Calculated properties

r²SCAN predicts that Ge2BiSbTe5 in Cm (ε_biax = -2.25% in the (001) plane) has a strain energy of 9.752 meV atom⁻¹ and a mean in-plane normal stress in the tension-positive convention of -2.146 GPa.
GGA-PBEsol predicts that ordered W0.5Mo0.5Al5 in P312 has a lattice constant a of 4.883 angstrom, a c-axis lattice parameter of 8.833 angstrom, a density ρ of 5.004 g/cm3, a mean nearest-neighbor separation of 2.738 angstrom, a shortest Al–neighbor distance in the first coordination shell of 2.732 angstrom and a longest Al bond length in the first coordination shell of 2.864 angstrom.
PET-OMat-S (machine-learned potential) gives RhCo in R-3m (remark: not the ground state) an average volume per atom of 12.7 Å³/atom.
MACE-MPA-0 (machine-learned potential) predicts that ordered Hf0.5Zr0.25Ti0.25O2 in I-42m (ε_biax = +2% in the (001) plane) has a strain energy of 13.91 meV atom⁻¹ and a mean in-plane normal stress in the tension-positive convention of 9.703 GPa.
GGA-PBEsol predicts that Ba2TiSnO6 in P4mm has a lowest Γ-point phonon frequency excluding acoustic modes (imaginary reported as negative) of 94.50 1/cm, a mean clamped-ion dielectric constant of 5.133, an orientationally averaged refractive index in the long-wavelength limit of 2.265 and a Δn (ne − no) of -0.058.
GGA-PBEsol gives CaMgAgN in F-43m (remark: without LO-TO splitting) a highest optical phonon frequency at Γ of 232 1/cm.
GW (G0W0@PBE) gives cubic CaTiO3 in Pm-3m (at a pressure of 1.5 GPa) a calculated minimum direct energy gap of 3.887 eV. As measured, CaTiO3 (orthorhombic perovskite, Pnma) at ambient pressure has a smallest direct gap of 3.5 eV (Gamma-Gamma, approximate).
PET-OMAD-S (machine-learned potential) gives Ca2TiNbSe6 in P-3m1 (remark: without LO-TO splitting) a highest optical phonon frequency at Γ of 298 1/cm.